Substitutional Na on the Rb site (8-fold site) in Rb4CdCl6 (space group R-3c, No. 167) (substituted fraction x = 1/16) was studied in r²SCAN, where its substitution energy equals 0.85 eV. Within LDA, substitutional La on the Sr site in SrTi4O8 (space group R-3m, No. 166) (substituted fraction x = 1/4) (remark: doubtful: it includes the strain energy of another functional's geometry) is found to have a substitution energy of -0.51 eV. Within r2SCAN+D3(BJ)+SOC, substitutional Mg on the Nb site in CrB-type niobium monoboride (substituted fraction x = 1/14) is found to have a substitution energy of 2.54 eV. Within PET-MAD-S 1.6 (machine-learned potential), substitutional In on the Au site in A15 Zr3Au (substituted fraction x = 1/8) is found to have a substitution energy of 0.39 eV. Pt substituting for Ti in β-Ti3Au (space group Pm-3n) (1 in 24) was studied in PBEsol, where its substitution energy equals -1.08 eV. Within r2SCAN+D3(BJ), substitutional Ge on the In site (site 2 of 2) in In2Al3BAs6 (space group Cm, No. 8) (substituted fraction x = 1/6) is found to have a substitution energy of 1.12 eV. Within PBEsol, substitutional Cu on the Ru site in Nb6RuIn (space group Pm-3, No. 200) (substituted fraction x = 1/4) is found to have a substitution energy of 1.43 eV. Within MACE-MPA-0 (machine-learned potential), substitutional Se on the S site (site 1 of 3) in β-indium(III) sulfide (substituted fraction x = 1/24) is found to have a substitution energy of 0.20 eV. Substitutional Ta on the Yb site in YbHg2 (space group P6/mmm, No. 191) (substituted fraction x = 1/12) was studied in PBEsol, where its substitution energy equals 3.57 eV. Substitutional Nb on the Ti site in Ti2TaCo3 (space group P4/mmm, No. 123) (substituted fraction x = 1/8) was studied in PBEsol, where its substitution energy equals 1.04 eV. Within PBEsol, substitutional Li on the Au site in CrPd2Au (space group P4/mmm, No. 123) (substituted fraction x = 1/8) is found to have a substitution energy of -0.08 eV. Ni substituting for Cu in Ta4CuGa (space group I422) (1 in 4) was studied in r2SCAN-L (remark: doubtful: it includes the strain energy of another functional's geometry), where its substitution energy equals -0.64 eV. Within PBEsol, substitutional Mg on the Co site in Co2ZrSi2 (space group I4/mmm, No. 139) (substituted fraction x = 1/10) is found to have a substitution energy of 2.41 eV. Within PET-OMAD-S (machine-learned potential), substitutional Sr on the Ba site in BaZn2GeSi (space group I4mm, No. 107) (substituted fraction x = 1/5) is found to have a substitution energy of 0.04 eV. Substitutional Sn on the Al site (site 4 of 6) in ordered Ga0.25Al0.75As (space group R3m, No. 160) (substituted fraction x = 1/18) was studied in PBEsol, where its substitution energy equals 1.66 eV. Fe substituting for V in LiVSe2 (space group R3m) (1 in 7) was studied in SevenNet-l3i5 (machine-learned potential), where its substitution energy equals 1.41 eV.